crystal, system, method, effective coordination number of H, mean bond length at H sites [Å]
polar orthorhombic ZrO2 (space group Pca2_1) with 3.12% of the cations replaced by Y and 1.56% of the anions replaced by H, "fully relaxed, single Zr31YO63H SQS", r2SCAN+rVV10, 3.0, 2.156